{"formula": "tetragonal (P42/nmc) HfO2", "case": "clamped to the polar phase's (001) plane at -1% biaxial strain, in its own lowest orientation", "xc": "r2SCAN+rVV10", "remark": "this method missed its lab check", "energy difference from the polar Pca2_1 film, E − E_film(Pca2_1) [meV per formula unit]": 82.8}
{"formula": "CH2N(a) → HCN(a) + H(a) on the Si-terminated (112) face of the tetragonal polymorph of MoSi2", "xc": "r2SCAN+rVV10//rev-vdW-DF2", "remark": "not checked against measurements; the surface itself rearranges", "ΔE of reaction with adsorbates at infinite separation [eV]": -0.01}
{"formula": "amorphous TiO2 surface bearing 4.1 OH groups per nm²", "case": "reaction C5H7O2* + H* → Hacac at a full inhibitor layer of acetylacetone (enol) (bound by Hacac + OH* → C5H7O2* + H2O; 2.0 per nm²), 1.46 nm² surface unit cell", "xc": "r2SCAN+rVV10", "remark": "this method missed its lab check on layers' densities and losses; one patch of a glass that a learned potential made", "reaction energy with products adsorbed [eV]": 0.33, "ΔE_rxn (separated products) [eV]": 1.89, "product desorption energy [eV]": 1.56}
{"formula": "clean W(110) surface", "case": "C atom (bonded to H and 2 O, and to W of the surface) of intact adsorbed HCOOH, surface coverage 0.88 nm⁻²", "xc": "RPBE ΔSCF on r2SCAN+rVV10 geometries", "remark": "its lab check passed, but had no case like this", "E_B(C 1s) (E_F = 0, calibrated to one experimental line) [eV]": 286.35}
{"formula": "the gas-phase ion-pair formation e⁻ + RhF4 → RhF3⁺ + F⁻ + e⁻", "xc": "ωB97M-V//ωB97X-D3(BJ)", "remark": "not checked against measurements; a ground state's spin is unsure", "0 K thermochemical limit for the reaction [eV]": 10.84}
{"formula": "clean Ru(0001) surface", "case": "full inhibitor layer of dichlorodimethylsilane (bound by SiMe2Cl2 → SiC2H5Cl2* + ½ H2), A = 1.57 nm², θ = 2.5 molecules nm⁻²", "xc": "rev-vdW-DF2//r2SCAN+rVV10", "remark": "r2SCAN+rVV10 missed its lab check on layers' densities and losses; a denser layer of further products may form; a molecule has in effect broken", "mean ΔE_r per molecule [eV]": -0.74, "reaction energy for returning the most weakly bound molecule to the layer [eV]": -0.55}
{"formula": "amorphous InGaZnO4 quenched at 270 K/ps", "case": "O atom (bonded to 2 Ga and 1 Zn at 1.84 to 2.02 Å), quenched structure 5, no defects", "xc": "HSE06 on r2SCAN geometries", "remark": "such values missed their lab check; a learned potential made the glass", "C_Q(¹⁷O) [MHz]": 3.04}
{"formula": "the Σ3 (111)[1-10] symmetric tilt grain boundary in bcc Mo", "case": "pulled along its normal at 0 K with the lateral lattice held, 30-site bicrystal 4.5 Å across at its narrowest with boundaries 14 Å apart, 450 eV cutoff, strain counted from the clean bicrystal's length, tension positive", "xc": "r2SCAN", "remark": "not fully relaxed", "normal traction at 22.5% strain [GPa]": 25.2, "normal traction at 24% strain [GPa]": 24.1}
{"formula": "reactant complex of the gas-phase oxidative addition Ru(C2H5)Cp(CO) + SiH2Cl2 → Ru(SiH2Cl)(C2H5)CpCl(CO)", "case": "total electron spin 0", "xc": "ωB97X-D3(BJ)", "Si–Cl separation for the bond that undergoes scission in the reaction [angstrom]": 2.08, "Si-Cl Mayer bond order (bond broken by the reaction)": 1.08, "d(Ru–Si) for the bond formed by the reaction [angstrom]": 2.31, "Mayer bond order of the Ru–Si bond formed in the reaction": 0.85, "d(Ru–Cl) for the bond formed by the reaction [angstrom]": 3.60, "Mayer bond order of the Ru–Cl bond formed in the reaction": 0.04}
{"formula": "a 5-atom Mo cluster on monolayer MoSe2", "case": "lowest form found, unreacted with the surface", "xc": "rev-vdW-DF2", "remark": "the same calculation in r2SCAN+rVV10 missed its lab check", "−E_form per atom of the adsorbed cluster, relative to isolated adatoms (positive = stable) [eV]": 2.79, "per-atom energy with the bulk metal as zero [eV]": 2.83, "per-atom atomization energy of the supported cluster, to free atoms and the bare surface [eV]": 3.93}
{"formula": "CCHCHCC adsorbed on Al/Co-terminated CoAl(110)", "xc": "rev-vdW-DF2", "minimum bond length from adsorbed-species carbon to surface cobalt [angstrom]": 1.78, "minimum bond length from adsorbed-species carbon to surface aluminum [angstrom]": 2.41, "longest intra-adsorbate C-C bond length [angstrom]": 1.42, "d(C–H) in the adsorbate [angstrom]": 1.09}
{"formula": "4H-SiC", "case": "N–F defect pair (NC–FC), 4H polytype, charge +1, spin 1/2, on the hexagonal site of C and the quasi-cubic site of C, about C1 symmetry, nucleus: F with 1 Si at 1.61 Å, part of the defect, 2.24 Å from the atom with the most spin", "xc": "PBEsol on HSE06 geometries", "remark": "this charge is never the stable one; in a test radical the isotropic part was over 25% off the all-electron value", "Fermi contact hyperfine constant for ¹⁹F [MHz]": 162, "anisotropic ¹⁹F hyperfine constant b (A∥ = a + 2b) [MHz]": 38.6}
{"formula": "gaseous SeS2", "case": "name: selenium disulfide", "xc": "PBE0-D3(BJ)//ωB97X-D3(BJ)", "remark": "this method's mean absolute error is over its lab check's limit", "adiabatic EA [eV]": 2.66}
{"formula": "amorphous Al2O3 surface bearing 7.2 OH groups per nm²", "case": "reaction O-H* + Ru(tmm)(CO)3 → O-Ru(CO)3(tmm·H)* (Ru(tmm)(CO)3 = tricarbonyl(trimethylenemethane)ruthenium) at a full inhibitor layer of (dimethylamino)trimethylsilane (bound by SiMe3(NMe2) + H* → SiC3H9* + C2H7N; 2.7 per nm²), 1.11 nm² surface unit cell", "xc": "r2SCAN+rVV10", "remark": "one patch of a glass that a learned potential made; the slab has a lower form", "interatomic distance between the reacting hydrogen and carbon atoms at the transition state [angstrom]": 1.30, "interatomic distance between the reacting ruthenium and oxygen atoms at the transition state [angstrom]": 3.42, "interatomic distance between the reacting oxygen and hydrogen atoms at the transition state [angstrom]": 1.50, "interatomic distance between the reacting ruthenium and carbon atoms at the transition state [angstrom]": 2.38}
{"formula": "amorphous indium gallium oxide with an atomic In:Ga ratio of 1:1", "case": "O atom (bonded to 3 In and 1 Ga; 3.30 Å from the defect) at interstitial H (charge +1; as a hydroxyl; nearest metals Ga at 2.3 Å, Ga at 2.3 Å, Ga at 2.5 Å, Ga at 2.9 Å and In at 3.2 Å)", "xc": "r2SCAN", "remark": "such values missed their lab check; a learned potential made the glass", "C_Q(¹⁷O) [MHz]": -3.70, "η_Q": 0.19}
{"formula": "amorphous gallium zinc oxide with an atomic Ga:Zn ratio of 1:5", "case": "Zn atom (bonded to 3 O and 1 H; to 4 O without the defect; 1.77 Å from the defect) at an O vacancy holding two H (charge +2; as one H on metal and a hydroxyl; the missing O was bonded to 4 Zn; nearest metals Zn at 2.1 Å, Zn at 2.2 Å, Zn at 2.3 Å, Zn at 2.8 Å and Zn at 3.7 Å)", "xc": "r2SCAN", "remark": "such values missed their lab check; a learned potential made the glass", "nuclear quadrupole coupling constant C_Q of ⁶⁷Zn [MHz]": -21.7, "η_Q": 0.15}
{"formula": "gas-phase DI process e⁻ + RuI2(CO)2 → 2e⁻ + RuI2(CO)⁺ + CO", "xc": "B2GP-PLYP-D3(BJ)//ωB97X-D3(BJ)", "remark": "not checked against measurements; a ground state's spin is unsure", "0 K thermochemical limit for the reaction [eV]": 10.33}
{"formula": "amorphous InGaZnO4 capped with amorphous SiO2 (model no. 2)", "case": "In atom (bonded to 5 O at 2.03 to 2.34 Å; 2.4 Å from the defect's centre; 1.4 Å into the amorphous InGaZnO4 from the interface) at an O vacancy (charge +2; 0.4 Å into the amorphous SiO2 from the interface) in a stack", "xc": "r2SCAN ΔSCF on HSE06 geometries", "remark": "atoms' shifts narrowly missed their lab check; one small model of the interface; includes a wider rearrangement of the stack; a final state kept from drawing electrons into an empty level", "In 3d chemical shift from the average binding energy in the bulk-like region of the amorphous InGaZnO4 in the absence of the defect [eV]": 1.20}
{"formula": "bare bixbyite In2O3(111)", "case": "reaction In* + WF6(g) → [1 W in In's place, with 3 F adsorbed]* + InF3(g) at a top In atom (originally bonded to 5 O), 1.78 nm² cell", "xc": "rev-vdW-DF2//r2SCAN+rVV10", "remark": "not checked against measurements", "reaction energy of the conversion [eV]": -0.24}
{"formula": "gas-phase dissociation Rh(EtCp)2 → Rh(EtCp) + EtCp", "xc": "ωB97M-V//ωB97X-D3(BJ)", "remark": "not checked against measurements", "BDE at 0 K [eV]": 3.78}
{"formula": "the aqueous cleavage of the Si-O bond of SiF3-OSi(OSiH3)3 (a cluster model of SiO2) by HF2⁻", "case": "3 further explicit waters, etchant at 1 mol/L, associative path", "xc": "ωB97M-V/C-PCM//B3LYP-D4", "remark": "this method missed its lab check; the change with temperature is unreliable; rough, as its top isn't a saddle", "decadic logarithm of the Eyring–Polanyi rate per bond in s⁻¹ at 80 °C with etchant at 1 mol dm⁻³": 6.6}
{"formula": "(101) face of alpha-cristobalite (SiO2) bearing 4.9 silicon-bonded CH3 groups per square nanometer", "case": "O atom (in CO; bonded to C) of reacted CO (turned into C2H3O (with CH3 from the slab, on Si)), surface coverage 0.61 nm⁻²", "xc": "r2SCAN+rVV10", "remark": "other products may be lower", "d_O-C [angstrom]": 1.22, "perpendicular height above the outermost heavy atom of the adsorbate-free substrate [angstrom]": 0.0}
{"formula": "gas-phase reaction RhCl(CO)2 → RhCl(CO) + CO", "xc": "a collision-limit estimate on CCSD(T)//PBE0-D3(BJ) with Lindemann falloff", "remark": "not checked against measurements; spin-orbit coupling is treated only roughly; the products need a change of spin", "log10 of an upper bound on the rate constant in s⁻¹ at 300 °C, in 100 Pa of N2": -2.7}
{"formula": "zinc-blende-type GaN alloyed with Ca and Si at cation fractions of 25% and 25%, respectively", "case": "stress-free, Ga24Ca12Si12N48 SQS supercell, one configuration", "xc": "LDA", "remark": "not checked against measurements", "lattice parameter a [angstrom]": 4.544}